Relaxed structures from a DFT study of these cases:
- a Si vacancy with added 3 H near the interface of SiO2 on 4H-SiC(11-20)
- a Si vacancy near the interface of SiO2 on 4H-SiC(11-20)

They can include metastable forms and reference structures, such as a clean host or a free molecule. Learned potentials proposed many of the starting structures, and made any amorphous part.

A periodic cell (C80H7O57Si105, net moment 1 μB), relaxed in HSE06:
249
Lattice="10.6618 0 0 0 10.0772 0 0.455 0.5969 26.1351" pbc="T T T"
C 8.106 2.114 0.54
Si 2.802 0.151 0.631
C 2.83 2.075 0.594
C 6.418 9.519 0.619
Si 8.119 0.21 0.728
Si 4.575 5.188 0.735
C 4.552 7.075 0.667
Si 6.345 7.62 0.674
Si 1.028 2.635 0.78
Si 6.333 2.726 0.782
C 0.937 4.531 0.792
C 6.338 4.595 0.835
Si 9.925 5.352 0.801
C 10.052 7.221 0.751
C 1.08 9.513 0.757
Si 1.176 7.67 0.901
Si 9.023 2.728 2.146
Si 5.45 0.147 2.167
Si 0.129 0.171 2.23
Si 3.7 2.666 2.192
C 3.687 4.55 2.25
C 7.274 7.107 2.23
Si 9.049 7.771 2.241
C 3.676 9.615 2.201
C 9.017 9.658 2.238
C 5.463 2.035 2.266
C 0.122 2.055 2.269
C 9.03 4.619 2.279
Si 1.915 5.161 2.298
Si 7.253 5.224 2.32
Si 3.722 7.712 2.256
C 1.987 7.031 2.381
C 2.795 2.058 3.743
C 8.135 2.088 3.724
C 6.359 9.616 3.728
Si 2.803 0.167 3.751
Si 8.129 0.195 3.763
Si 1.014 2.679 3.799
Si 6.353 2.681 3.787
C 1.019 4.561 3.825
C 6.351 4.572 3.82
Si 4.581 5.199 3.787
Si 9.914 5.214 3.811
C 4.616 7.099 3.778
C 9.919 7.114 3.787
Si 1.039 7.72 3.829
Si 6.382 7.732 3.769
C 1.03 9.609 3.767
Si 0.135 0.169 5.309
Si 5.466 0.167 5.284
C 0.129 2.059 5.328
C 5.464 2.06 5.316
Si 3.686 2.683 5.293
Si 9.018 2.694 5.292
C 3.69 4.573 5.319
C 9.02 4.58 5.33
Si 1.917 5.204 5.341
Si 7.245 5.209 5.338
C 7.257 7.105 5.311
Si 3.703 7.724 5.309
Si 9.027 7.735 5.316
C 3.691 9.613 5.292
C 9.016 9.626 5.299
C 1.927 7.099 5.35
Si 2.8 0.169 6.834
Si 8.129 0.174 6.837
C 2.795 2.062 6.831
C 8.127 2.068 6.834
C 4.589 7.101 6.84
C 9.919 7.107 6.849
Si 6.362 7.729 6.842
C 1.023 9.617 6.848
C 6.354 9.617 6.828
Si 1.019 2.687 6.862
Si 6.351 2.688 6.853
C 1.025 4.576 6.87
C 6.355 4.577 6.866
Si 4.581 5.207 6.852
Si 9.915 5.213 6.854
Si 1.032 7.729 6.868
C 5.458 2.064 8.388
C 10.79 2.068 8.404
Si 3.681 2.686 8.37
Si 9.016 2.694 8.38
C 3.687 4.575 8.383
C 9.026 4.582 8.379
Si 1.916 5.21 8.401
Si 7.25 5.211 8.393
C 1.921 7.105 8.397
C 7.254 7.105 8.377
Si 3.697 7.726 8.371
Si 9.028 7.73 8.38
C 3.685 9.615 8.371
C 9.017 9.618 8.371
Si 5.46 10.247 8.37
Si 10.792 10.251 8.387
C 2.788 2.06 9.899
C 8.115 2.058 9.906
Si 1.014 2.693 9.949
Si 6.345 2.69 9.929
C 1.034 4.582 9.945
C 6.349 4.579 9.918
Si 4.584 5.206 9.913
Si 9.929 5.223 9.915
C 4.593 7.098 9.892
C 9.925 7.112 9.916
Si 1.036 7.733 9.93
Si 6.365 7.729 9.907
C 1.015 9.624 9.926
C 6.345 9.617 9.908
Si 2.793 10.244 9.911
Si 8.118 10.25 9.899
C 8.909 4.499 11.275
Si 3.676 2.68 11.426
C 3.716 4.562 11.446
C 7.279 7.114 11.437
Si 3.708 7.713 11.421
Si 9.042 7.773 11.435
C 3.683 9.601 11.444
C 9.002 9.647 11.432
Si 5.445 10.252 11.444
C 5.45 2.067 11.471
C 10.78 2.086 11.512
Si 9 2.659 11.461
Si 1.958 5.21 11.465
Si 7.223 5.222 11.463
C 1.934 7.104 11.455
Si 10.787 10.264 11.467
C 2.757 2.023 12.906
H 9.91 6.175 12.872
C 4.651 7.036 12.893
Si 6.382 7.742 12.95
C 8.079 2.038 12.992
Si 6.33 2.688 13.028
C 6.37 4.574 13.022
Si 4.598 5.159 13.001
C 9.95 7.251 12.984
Si 1.091 7.763 13.005
C 1.012 9.634 13.001
C 6.302 9.63 12.978
Si 2.779 10.232 12.98
Si 8.079 10.226 12.974
Si 1.042 2.704 13.063
C 1.241 4.572 13.057
H 10.88 4.925 13.073
H 9.238 4.829 13.521
Si 3.581 2.596 14.428
Si 3.864 7.689 14.39
Si 8.958 2.688 14.462
C 8.942 4.549 14.531
Si 7.24 5.301 14.525
C 2.086 7.209 14.527
C 7.254 7.163 14.5
Si 9.009 7.722 14.525
C 3.718 9.529 14.479
C 8.98 9.574 14.463
Si 10.698 10.219 14.5
C 5.367 2.045 14.561
C 10.726 2.04 14.586
C 3.75 4.496 14.596
Si 2.038 5.324 14.602
Si 5.447 10.226 14.569
H 8.491 9.975 15.357
H 2.891 2.087 15.629
O 4.754 7.282 15.731
O 0.956 5.052 15.78
O 9.705 6.912 15.813
O 0.555 9.456 15.846
O 3.051 9.492 15.78
O 6.202 9.476 15.822
O 5.511 2.698 15.851
O 6.397 5.046 15.896
Si 10.016 5.305 15.862
O 8.48 2.278 15.994
O 0.354 2.431 15.971
Si 4.984 4.27 16
Si 6.289 7.832 15.97
Si 1.787 8.412 15.951
Si 9.714 2.804 16.937
O 9.608 4.425 17.176
O 1.667 7.627 17.346
O 4.327 4.565 17.431
O 6.929 7.513 17.429
O 9.745 2.102 18.354
Si 1.716 7.798 18.948
Si 7.146 8.135 18.921
Si 4.533 4.263 18.994
O 8.589 8.881 18.988
O 3.292 8.032 19.236
O 5.835 9.061 19.155
O 4.017 2.789 19.308
O 0.609 8.916 19.346
O 6.095 4.338 19.368
O 3.676 10.423 19.642
O 1.38 6.479 19.832
Si 9.328 2.133 19.908
O 3.707 5.3 19.885
Si 4.388 9.023 19.869
Si 9.822 9.219 20.004
O 7.776 2.486 20.11
O 7.179 7.089 20.143
Si 3.3 1.742 20.27
O 1.716 2.019 20.276
O 9.674 0.674 20.453
Si 6.874 3.706 20.638
O 10.164 3.209 20.765
Si 2.445 5.713 20.794
Si 0.988 2.996 21.334
O 7.729 4.879 21.325
O 1.724 4.426 21.427
O 9.728 8.428 21.4
O 4.587 8.654 21.426
Si 7.167 6.363 21.585
O 5.83 3.227 21.749
O 3.733 1.78 21.821
O 3.014 6.621 22.012
O 5.652 6.37 22.166
Si 4.401 7.372 22.39
Si 5.016 2.212 22.68
O 8.106 7.018 22.724
O 1.021 2.314 22.809
Si 8.99 8.362 22.826
O 5.913 0.933 23.017
O 7.997 9.586 23.153
Si 7.204 0.667 23.949
O 4.394 7.884 23.918
O 8.091 2.025 23.961
O 4.545 2.92 24.041
O 10.13 8.28 23.979
O 10.048 3.772 24.079
Si 0.865 3.137 24.187
O 2.23 4.022 24.369
O 7.601 4.556 24.463
Si 8.654 3.303 24.776
Si 3.647 3.665 25.137
Si 3.96 8.344 25.391
Si 10.303 8.976 25.419
O 6.488 10.472 25.404
Si 7.773 5.787 25.531
O 7.451 7.406 25.485
O 3.873 9.981 25.497
O 9.15 10.107 25.545
O 4.324 5.09 25.553
O 0.967 9.95 25.551
O 0.769 2.449 25.652
O 9.381 5.644 25.704
O 2.473 7.741 25.72
H 6.018 2.888 25.75
H 1.917 5.526 26.056

A periodic cell (C80H7O57Si105, charge -1), relaxed in HSE06:
249
Lattice="10.6618 0 0 0 10.0772 0 0.455 0.5969 26.1351" pbc="T T T"
C 8.105 2.112 0.539
Si 2.801 0.148 0.634
C 2.829 2.072 0.593
C 6.417 9.517 0.622
Si 8.118 0.206 0.732
Si 4.573 5.185 0.738
C 4.551 7.073 0.667
C 10.05 7.218 0.75
Si 6.344 7.617 0.677
Si 1.027 2.633 0.782
Si 6.332 2.724 0.785
C 0.937 4.528 0.791
C 6.338 4.593 0.835
Si 9.923 5.349 0.804
C 1.078 9.511 0.757
Si 1.175 7.667 0.904
Si 5.45 0.144 2.171
Si 0.128 0.167 2.234
Si 3.699 2.663 2.196
Si 9.021 2.725 2.152
C 3.685 4.547 2.249
C 7.272 7.104 2.229
Si 9.048 7.768 2.246
C 3.675 9.613 2.2
C 9.016 9.655 2.237
C 5.462 2.032 2.264
C 0.121 2.051 2.268
C 9.029 4.617 2.277
Si 1.913 5.158 2.302
Si 7.252 5.221 2.325
Si 3.72 7.709 2.26
C 1.986 7.028 2.38
C 2.793 2.055 3.742
C 8.133 2.085 3.722
C 6.357 9.613 3.727
Si 2.801 0.164 3.756
Si 8.128 0.192 3.768
Si 1.012 2.677 3.804
Si 6.351 2.678 3.792
C 1.018 4.558 3.823
C 6.349 4.568 3.819
Si 4.579 5.196 3.792
Si 9.912 5.21 3.816
C 4.614 7.096 3.778
C 9.918 7.112 3.786
Si 1.037 7.716 3.834
Si 6.381 7.729 3.775
C 1.029 9.606 3.767
Si 0.133 0.166 5.315
Si 5.465 0.164 5.291
C 0.127 2.056 5.326
C 5.462 2.056 5.315
Si 3.684 2.68 5.298
Si 9.016 2.692 5.299
C 3.688 4.57 5.317
C 9.019 4.578 5.326
Si 1.914 5.199 5.348
Si 7.244 5.204 5.345
C 1.925 7.096 5.349
C 7.256 7.101 5.31
Si 3.701 7.72 5.315
Si 9.026 7.731 5.324
C 3.69 9.61 5.291
C 9.014 9.622 5.299
Si 2.797 0.166 6.839
Si 8.129 0.172 6.844
C 2.793 2.059 6.829
C 8.126 2.064 6.833
C 4.587 7.097 6.839
C 9.917 7.103 6.848
Si 6.362 7.723 6.85
C 1.021 9.614 6.847
C 6.352 9.612 6.827
Si 1.015 2.685 6.87
Si 6.35 2.685 6.859
C 1.021 4.572 6.868
C 6.353 4.573 6.864
Si 4.579 5.202 6.859
Si 9.909 5.206 6.866
Si 1.028 7.724 6.874
C 5.456 2.061 8.386
C 10.788 2.065 8.403
Si 3.68 2.685 8.375
Si 9.011 2.699 8.392
C 3.68 4.573 8.381
C 9.03 4.583 8.375
Si 1.905 5.203 8.411
Si 7.254 5.201 8.404
C 1.919 7.101 8.396
C 7.253 7.099 8.375
Si 3.694 7.721 8.377
Si 9.029 7.722 8.392
C 3.684 9.61 8.369
C 9.016 9.612 8.37
Si 5.46 10.245 8.376
Si 10.788 10.249 8.393
C 2.787 2.056 9.896
C 8.116 2.052 9.909
Si 6.353 2.695 9.931
C 1.027 4.578 9.944
C 6.343 4.58 9.92
Si 4.59 5.199 9.914
C 4.591 7.094 9.89
C 9.921 7.103 9.917
Si 1.024 7.724 9.933
Si 6.368 7.721 9.914
C 1.013 9.619 9.925
C 6.345 9.611 9.905
Si 2.789 10.242 9.913
Si 8.119 10.257 9.904
Si 1.01 2.696 9.955
Si 9.887 5.191 9.978
Si 3.678 2.68 11.424
C 3.714 4.561 11.443
C 8.98 4.551 11.393
C 7.282 7.106 11.432
Si 3.706 7.709 11.419
Si 9.043 7.764 11.44
C 3.682 9.598 11.441
C 9.002 9.643 11.43
Si 5.447 10.251 11.443
C 5.451 2.065 11.468
C 10.775 2.087 11.506
Si 9.001 2.747 11.455
Si 1.951 5.203 11.464
Si 7.3 5.19 11.454
C 1.933 7.101 11.454
Si 10.778 10.272 11.465
H 9.882 6.176 12.844
C 2.755 2.023 12.903
C 4.653 7.035 12.888
Si 6.389 7.735 12.938
C 8.083 2.044 12.989
Si 6.338 2.692 13.025
C 6.376 4.573 13.018
H 10.871 4.91 13.029
Si 4.609 5.156 12.99
C 9.953 7.251 12.993
Si 1.084 7.762 13.001
C 1.011 9.635 12.997
C 6.305 9.627 12.974
Si 2.777 10.234 12.974
Si 8.083 10.237 12.966
Si 1.036 2.711 13.051
C 1.241 4.575 13.061
H 9.217 4.801 13.51
Si 3.581 2.598 14.419
Si 3.865 7.689 14.381
Si 8.956 2.699 14.457
C 8.947 4.555 14.548
Si 7.248 5.297 14.519
C 2.087 7.212 14.524
C 7.257 7.162 14.496
Si 9.013 7.725 14.521
C 3.721 9.529 14.472
C 8.978 9.578 14.461
Si 10.695 10.224 14.493
C 5.365 2.045 14.555
C 10.725 2.044 14.58
C 3.749 4.499 14.59
Si 2.033 5.325 14.594
Si 5.451 10.227 14.559
H 8.49 9.987 15.352
H 2.893 2.093 15.625
O 4.752 7.286 15.73
O 5.518 2.703 15.845
O 0.96 5.066 15.787
O 9.702 6.921 15.825
O 0.557 9.464 15.844
O 3.054 9.497 15.776
O 6.2 9.476 15.82
O 6.394 5.059 15.896
Si 10.015 5.311 15.86
Si 1.788 8.418 15.935
O 8.49 2.276 16
O 0.364 2.437 15.966
Si 4.987 4.274 15.982
Si 6.29 7.832 15.954
Si 9.725 2.813 16.927
O 9.628 4.43 17.19
O 1.674 7.643 17.343
O 4.329 4.561 17.423
O 6.92 7.521 17.428
O 9.759 2.105 18.349
Si 1.718 7.803 18.938
Si 7.144 8.142 18.911
Si 4.537 4.261 18.98
O 8.588 8.886 18.99
O 3.295 8.026 19.246
O 5.837 9.073 19.164
O 4.04 2.781 19.308
O 6.096 4.349 19.37
O 0.614 8.92 19.353
O 3.662 10.419 19.648
O 1.38 6.483 19.825
Si 9.333 2.139 19.895
O 3.702 5.286 19.881
Si 4.388 9.025 19.87
Si 9.823 9.225 20.001
O 7.781 2.494 20.102
O 7.176 7.097 20.139
Si 3.305 1.747 20.267
O 1.724 2.037 20.273
O 9.675 0.681 20.451
Si 6.878 3.711 20.632
O 10.163 3.213 20.764
Si 2.444 5.717 20.784
Si 0.988 3.006 21.331
O 7.73 4.885 21.323
O 1.715 4.439 21.431
O 9.729 8.438 21.401
O 4.589 8.661 21.43
Si 7.167 6.369 21.578
O 5.839 3.226 21.747
O 3.737 1.784 21.82
O 3.017 6.623 22.003
O 5.653 6.373 22.164
Si 4.401 7.375 22.389
Si 5.019 2.217 22.679
O 8.105 7.023 22.718
O 1.023 2.319 22.805
Si 8.989 8.367 22.825
O 5.913 0.936 23.02
O 7.995 9.589 23.153
O 4.389 7.882 23.918
Si 7.204 0.669 23.953
O 8.092 2.027 23.96
O 4.546 2.927 24.037
O 10.127 8.282 23.978
O 10.048 3.771 24.077
Si 0.867 3.139 24.186
O 2.232 4.022 24.366
O 7.602 4.557 24.463
Si 8.654 3.303 24.78
Si 3.648 3.665 25.14
Si 3.958 8.342 25.393
Si 10.301 8.974 25.423
O 6.487 10.473 25.406
Si 7.772 5.786 25.534
O 7.449 7.405 25.484
O 3.87 9.979 25.495
O 9.147 10.106 25.544
O 0.771 2.449 25.649
O 4.324 5.09 25.552
O 0.963 9.95 25.55
H 6.018 2.891 25.749
O 9.381 5.643 25.702
O 2.47 7.74 25.718
H 1.917 5.523 26.056
